Simulation summary

chalcopyrite SnZnN$_{2}$ (I$\bar{4}$2d, No. 122), at 5 GPa by r²SCAN => atomic volume 13.1 Å³/atom
CuAl (P6/mmm, No. 191), +2.4% uniaxial strain along [1-100] by SevenNet-0 (machine-learned potential) (remark: without LO-TO splitting) => top zone-centre optical mode 354 cm-1
Ni$_{2}$CoY$_{3}$ (P4/mmm, No. 123) by r²SCAN => atomic volume 19.3 Å³/atom
ordered NaMg$_{0.5}$Hg$_{0.5}$F$_{3}$ (R3, No. 146), +0.5% uniaxial strain along [1-100] by PBEsol => atomic volume 13.4 Å³/atom
PbAg$_{2}$BeS$_{4}$ (I$\bar{4}$, No. 82) by DD-r²SCANH => calculated minimum direct energy gap 0.895 eV
ordered Mg$_{0.2}$Cd$_{0.8}$S$_{0.6}$Te$_{0.4}$ (R3m, No. 160) by r²SCAN+SOC (remark: doubtful: it includes the strain energy of another functional's geometry) => ΔE$_{f}$ -0.77 eV atom⁻¹
Ag$_{2}$WNbTa$_{2}$ (Cmmm, No. 65) by HSE06 => ΔE$_{f}$ 0.33 eV atom⁻¹
AlZn$_{3}$Mg$_{2}$ (R$\bar{3}$m, No. 166), +0.8% biaxial strain in the (0001) plane by HSE06 => calculated energy band gap 0.00 eV
CaIn2S4 (Fd-3m) by r²SCAN => static ε$_{r}$ 11.6
Ag2ZnSiS2Se2 (Fmm2) by r²SCAN-L => m$_{e}$* 0.17 m_e
SnGaZr$_{4}$C$_{2}$ (P$\bar{6}$m2, No. 187) by HSE03 => density of states within about 0.2 eV of the Fermi energy 0.271 states/eV per atom
MnTi$_{3}$Ta$_{2}$ (R$\bar{3}$m, No. 166) by HSE06 => elastic tensor component C$_{33}$ 292.0 GPa, elastic tensor component C$_{44}$ 75.94 GPa, ν (Hill average) 0.291, polycrystalline longitudinal sound velocity 5.378 km/s, transverse wave speed c$_{T}$ in a polycrystalline solid 2.919 km/s, Debye temperature from elastic constants 385.2 K